We ran r2SCAN+U+rVV10 on Sr$_2$CuO$_2$IBr (space group I4mm) and found that its O quadrupolar coupling constant C$_Q$ (absolute value) is 6.71 MHz, its highest zero-field quadrupole resonance frequency of the O nuclei is 1.98 MHz, its V$_{zz}$(I) is 9.15 ×10²¹ V/m², its I-site field-gradient asymmetry parameter is 0.00, its I quadrupolar coupling constant C$_Q$ (absolute value) is 152 MHz and its highest zero-field quadrupole resonance frequency of the I nuclei is 45.7 MHz. We ran r2SCAN+rVV10 on C$_7$H$_6$BrN$_3$O (space group P-1) and found that its Br quadrupolar coupling constant C$_Q$ (absolute value) is 557 MHz and its highest zero-field quadrupole resonance frequency of the Br nuclei is 279 MHz.